DFT results

formula & symmetry & case & method & remark & E$_{vac}$ − E$_F$ [eV] \\
\hline
AuO$_3$Ra$_2$ & - & thin film exposing the (001) face, about 13 Å thick (on the ordered crystal's own axes), with Ba for the outermost Ra & HSE06 & - & 1.6 \\
orthorhombic SbSc$_2$Se(0 0 1) surface & #62 & 13.4 Å film & r²SCAN+SOC & - & 2.4 \\
HgGaTeI & - & Zn substituting for Ga in a sheet, 1 in 9 & PBEsol & doubtful & 5.1 \\
trigonal GePdPt(11-20) surface & #156 & 8.1 Å film & LDA & - & 5.0 \\
TiBi4 & P4/mcc & (101) surface, 8.9 Å film & r²SCAN & - & 4.2 \\
Sc6PdSi2 & P-62m & (10-10) surface, 12.6 Å film & HSE06 & - & 2.8 \\
Hf$_2$S$_4$Se$_2$Zr & - & neutral Se vacancy (next to 1 Hf and 2 Zr) in a sheet, 27-atom cell & r²SCAN+D3(BJ)-ATM & - & 4.9 \\
Ni6Zn2Ge & - & (10-10) film, about 12 Å thick (on the ordered crystal's own axes) & PBEsol & - & 4.9 \\